Simulation summary

With r²SCAN, we obtain for an In atom (with a share of the trapped electrons; neighbours O at 2.18 and 2.19 Å; nearest metal Zn at 3.06 Å; 3.56 Å from the defect) at interstitial H (charge -1; as a hydroxyl; nearest metals Zn at 2.4 Å, In at 2.5 Å, Zn at 2.6 Å, Zn at 3.0 Å and In at 3.0 Å) in amorphous In-Ga-Zn oxide (In:Ga:Zn = 2:1:2) (remark: not checked against measurements; a learned potential made the glass; it may ionize in a larger cell; metals trap two of the electrons, and in HSE06 such forms are almost never as stable as charge +1; includes a lasting rearrangement of the glass; without the cell's charged background, about 0.2 eV higher per unit of positive charge; with the core hole its sign may differ) a ΔEB(In 1s, initial state) with respect to the pristine-film In average of 0.26 eV and an In 1s BE shift (initial state only, same atom, defective minus pristine) of -0.33 eV. With r²SCAN, we obtain for an In atom (bonded to 6 O; 2.50 Å from the defect) at interstitial H (charge +1; as a hydroxyl; nearest metals In at 2.5 Å, In at 2.5 Å, In at 2.6 Å, In at 3.1 Å and Ga at 3.3 Å) in amorphous In-Ga-Zn oxide (In:Ga:Zn = 3:2:1) (remark: not checked against measurements; a learned potential made the glass; without the cell's charged background, about 0.2 eV higher per unit of positive charge; with the core hole its sign may differ) a ΔEB(In 1s, initial state) with respect to the pristine-film In average of -0.28 eV and an In 1s BE shift (initial state only, same atom, defective minus pristine) of 0.12 eV. With r²SCAN, we obtain for an In atom (bonded to 5 O; 3.49 Å from the defect) at interstitial H (charge -1; as H on metal; nearest metals In at 1.9 Å, In at 1.9 Å, In at 3.2 Å, In at 3.2 Å and In at 3.5 Å) in amorphous In-Zn mixed oxide with a molar In-to-Zn ratio of 5:1 (remark: not checked against measurements; a learned potential made the glass; usually not the lowest form at this charge; includes a lasting rearrangement of the glass; without the cell's charged background, about 0.2 eV higher per unit of positive charge; with the core hole its sign may differ) a ΔEB(In 1s, initial state) with respect to the pristine-film In average of 0.23 eV and an In 1s BE shift (initial state only, same atom, defective minus pristine) of -0.05 eV. With r²SCAN, we obtain for an In atom (bonded to 6 O; 3.86 Å from the defect) at an O vacancy with one H 2.4 Å away (charge -1; as H on metal; the missing O was bonded to 2 In, 1 Ga and 1 Zn; the metals nearest to the vacant site are In at 1.5 Å, In at 1.8 Å, Zn at 2.6 Å, Ga at 2.9 Å and Zn at 3.7 Å) in amorphous oxide with a metal composition of In:Ga:Zn = 5:1:3 (remark: not checked against measurements; a learned potential made the glass; it may ionize in a larger cell; metals trap two of the electrons, and in HSE06 such forms are almost never as stable as charge +1; without the cell's charged background, about 0.2 eV higher per unit of positive charge; with the core hole its sign may differ) a ΔEB(In 1s, initial state) with respect to the pristine-film In average of -0.34 eV and an In 1s BE shift (initial state only, same atom, defective minus pristine) of -0.25 eV. Calculations on an In atom (bonded to 6 O; 2.87 Å from the defect) at interstitial H (charge +1; as a hydroxyl; nearest metals Ga at 2.3 Å, Ga at 2.4 Å, Ga at 2.7 Å, Ga at 2.8 Å and In at 2.9 Å) in amorphous In-Ga mixed oxide with a molar In-to-Ga ratio of 1:1 with r²SCAN (remark: not checked against measurements; a learned potential made the glass; without the cell's charged background, about 0.2 eV higher per unit of positive charge; with the core hole its sign may differ) yield a ΔEB(In 1s, initial state) with respect to the pristine-film In average of 0.34 eV and an In 1s BE shift (initial state only, same atom, defective minus pristine) of 0.13 eV. Calculations on an In atom (bonded to 7 O; to 6 O without the defect; 2.87 Å from the defect) at interstitial H (charge -1; as a hydroxyl; nearest metals In at 2.5 Å, In at 2.7 Å, In at 2.9 Å, In at 2.9 Å and In at 3.1 Å) in amorphous In2O3 with r²SCAN (remark: not checked against measurements; a learned potential made the glass; the structure isn't a minimum in HSE06; it may ionize in a larger cell; metals trap two of the electrons, and in HSE06 such forms are almost never as stable as charge +1; without the cell's charged background, about 0.2 eV higher per unit of positive charge; with the core hole its sign may differ) yield a ΔEB(In 1s, initial state) with respect to the pristine-film In average of 0.01 eV and an In 1s BE shift (initial state only, same atom, defective minus pristine) of -0.08 eV. Calculations on an In atom (with a share of the trapped electrons; neighbours O at 2.14, 2.18 and 2.23 Å; nearest metal Ga at 2.65 Å; 2.83 Å from the defect) at interstitial H (charge -1; as a hydroxyl; nearest metals Zn at 2.6 Å, Zn at 2.6 Å, Zn at 2.6 Å, Ga at 2.7 Å and Zn at 2.7 Å) in amorphous oxide with a metal composition of In:Ga:Zn = 1:3:6 with r²SCAN (remark: not checked against measurements; a learned potential made the glass; metals trap two of the electrons, and in HSE06 such forms are almost never as stable as charge +1; includes a lasting rearrangement of the glass; without the cell's charged background, about 0.2 eV higher per unit of positive charge; with the core hole its sign may differ) yield a ΔEB(In 1s, initial state) with respect to the pristine-film In average of 0.44 eV and an In 1s BE shift (initial state only, same atom, defective minus pristine) of 0.26 eV. With r²SCAN, we obtain for an In atom (bonded to 6 O; to 5 O without the defect; 2.71 Å from the defect) at interstitial H (charge -1; as a hydroxyl; nearest metals In at 2.5 Å, In at 2.6 Å, In at 2.7 Å, In at 2.7 Å and In at 3.0 Å) in amorphous oxide with a metal composition of In:Ga:Zn = 10:1:1 (remark: not checked against measurements; a learned potential made the glass; it may ionize in a larger cell; metals trap two of the electrons, and in HSE06 such forms are almost never as stable as charge +1; includes a lasting rearrangement of the glass; without the cell's charged background, about 0.2 eV higher per unit of positive charge; with the core hole its sign may differ) a ΔEB(In 1s, initial state) with respect to the pristine-film In average of -0.58 eV and an In 1s BE shift (initial state only, same atom, defective minus pristine) of -0.25 eV. Calculations on an In atom (bonded to 6 O; 3.78 Å from the defect) at interstitial H (charge -1; as a hydroxyl; nearest metals Ga at 2.5 Å, In at 2.6 Å, In at 2.7 Å, Ga at 2.8 Å and In at 3.5 Å) in amorphous In-Ga mixed oxide with a molar In-to-Ga ratio of 2:1 with r²SCAN (remark: not checked against measurements; a learned potential made the glass; it may ionize in a larger cell; metals trap two of the electrons, and in HSE06 such forms are almost never as stable as charge +1; without the cell's charged background, about 0.2 eV higher per unit of positive charge; with the core hole its sign may differ) yield a ΔEB(In 1s, initial state) with respect to the pristine-film In average of -0.37 eV and an In 1s BE shift (initial state only, same atom, defective minus pristine) of -0.16 eV. With r²SCAN, we obtain for an In atom (bonded to 5 O; to 6 O without the defect; 2.49 Å from the defect) at an O vacancy (charge +2; the missing O was bonded to 2 In and 1 Ga; nearest metals Ga at 2.0 Å, In at 2.1 Å, In at 2.5 Å, In at 3.0 Å and In at 3.2 Å) in amorphous In-Ga mixed oxide with a molar In-to-Ga ratio of 1:2 (remark: not checked against measurements; a learned potential made the glass; without the cell's charged background, about 0.2 eV higher per unit of positive charge; with the core hole its sign may differ) a ΔEB(In 1s, initial state) with respect to the pristine-film In average of 0.12 eV and an In 1s BE shift (initial state only, same atom, defective minus pristine) of 0.30 eV. Calculations on an In atom (with a share of the trapped electrons; neighbours O at 2.19, 2.22, 2.29 and 2.38 Å; nearest metal Zn at 2.82 Å; 2.88 Å from the defect) at interstitial H (charge -1; as a hydroxyl; nearest metals Zn at 2.4 Å, Zn at 2.7 Å, Zn at 2.7 Å, In at 2.8 Å and In at 2.9 Å) in amorphous In-Zn oxide (In:Zn = 1:3) with r²SCAN (remark: not checked against measurements; a learned potential made the glass; it may ionize in a larger cell; metals trap two of the electrons, and in HSE06 such forms are almost never as stable as charge +1; includes a lasting rearrangement of the glass; without the cell's charged background, about 0.2 eV higher per unit of positive charge; with the core hole its sign may differ) yield a ΔEB(In 1s, initial state) with respect to the pristine-film In average of 0.17 eV and an In 1s BE shift (initial state only, same atom, defective minus pristine) of 0.19 eV. Calculations on an In atom (bonded to 5 O; to 6 O without the defect; 2.60 Å from the defect) at an O vacancy (charge +2; the missing O was bonded to 3 In and 1 Zn; nearest metals Zn at 2.0 Å, In at 2.4 Å, In at 2.5 Å, In at 2.6 Å and In at 3.3 Å) in amorphous In-Zn mixed oxide with a molar In-to-Zn ratio of 2:1 with r²SCAN (remark: not checked against measurements; a learned potential made the glass; without the cell's charged background, about 0.2 eV higher per unit of positive charge; with the core hole its sign may differ) yield a ΔEB(In 1s, initial state) with respect to the pristine-film In average of 0.36 eV and an In 1s BE shift (initial state only, same atom, defective minus pristine) of 0.40 eV. Calculations on an In atom (bonded to 5 O; 3.72 Å from the defect) at interstitial H (charge -1; as H on metal; nearest metals In at 1.8 Å, In at 2.0 Å, Ga at 3.2 Å, Zn at 3.3 Å and Ga at 3.5 Å) in amorphous In-Ga-Zn oxide (In:Ga:Zn = 3:1:1) with r²SCAN (remark: not checked against measurements; a learned potential made the glass; usually not the lowest form at this charge; without the cell's charged background, about 0.2 eV higher per unit of positive charge; with the core hole its sign may differ) yield a ΔEB(In 1s, initial state) with respect to the pristine-film In average of -0.11 eV and an In 1s BE shift (initial state only, same atom, defective minus pristine) of 0.00 eV. Calculations on an In atom (bonded to 5 O; 2.80 Å from the defect) at an O vacancy (charge +2; the missing O was bonded to 3 In and 1 Ga; nearest metals In at 2.0 Å, In at 2.2 Å, Ga at 2.4 Å, In at 2.8 Å and Zn at 3.6 Å) in low-density non-crystalline InGaZnO4 (mass density 4.75 g/cm³) with r²SCAN (remark: not checked against measurements; a learned potential made the glass; includes a lasting rearrangement of the glass; without the cell's charged background, about 0.2 eV higher per unit of positive charge; with the core hole its sign may differ) yield a ΔEB(In 1s, initial state) with respect to the pristine-film In average of 0.64 eV and an In 1s BE shift (initial state only, same atom, defective minus pristine) of 0.12 eV. With r²SCAN, we obtain for an In atom (bonded to 5 O; 2.50 Å from the defect) at an O vacancy with one H 6.0 Å away (charge -1; as H on metal; the missing O was bonded to 1 In and 2 Ga; the metals nearest to the vacant site are In at 2.0 Å, Zn at 2.3 Å, Ga at 2.5 Å, Ga at 3.0 Å and In at 3.1 Å) in amorphous oxide with a metal composition of In:Ga:Zn = 2:3:1 (remark: not checked against measurements; a learned potential made the glass; it may ionize in a larger cell; metals trap two of the electrons, and in HSE06 such forms are almost never as stable as charge +1; without the cell's charged background, about 0.2 eV higher per unit of positive charge; with the core hole its sign may differ) a ΔEB(In 1s, initial state) with respect to the pristine-film In average of 0.42 eV and an In 1s BE shift (initial state only, same atom, defective minus pristine) of 0.11 eV. With r²SCAN, we obtain for an In atom (bonded to 5 O; 2.83 Å from the defect) at an O vacancy (charge +2; the missing O was bonded to 3 In; nearest metals In at 2.4 Å, In at 2.6 Å, In at 2.8 Å, In at 2.8 Å and Ga at 2.9 Å) in amorphous In-Ga mixed oxide with a molar In-to-Ga ratio of 3:1 (remark: not checked against measurements; a learned potential made the glass; without the cell's charged background, about 0.2 eV higher per unit of positive charge; with the core hole its sign may differ) a ΔEB(In 1s, initial state) with respect to the pristine-film In average of 0.17 eV and an In 1s BE shift (initial state only, same atom, defective minus pristine) of 0.25 eV.